Computed values

compound; space group; system; functional; result
In2GaAlSb4; Cm; -; PBE; mean Sb-site bond distance (CN = 4) 2.785 Å
Ba1 Nb2 O6 Sr1; Fm-3m; -2.25% (001) biaxial strain; PBEsol; DOS within ~0.2 eV of EF 0.233 states/eV per atom
Hf1 Se2 Sn1 Te2; Pm; -2.4% (100) biaxial strain; r²SCAN+D3(BJ); "DOS within ~0.2 eV of EF 0.163 states/eV per atom; energy difference ΔE with respect to the unstrained lattice 12.30 meV per atom; avg. in-plane stress (+ = tension) -2.855 GPa"
Ge1 Sb2 Te4; -; two-dimensional structure; PBE; lowest ω_opt(Γ) (< 0 if imaginary) 28.81 1/cm